DFT (r2SCAN) gives ZrCu₂P₂ [P3̄m1] a shear modulus μ of 69 GPa and a Young's modulus E of 177 GPa.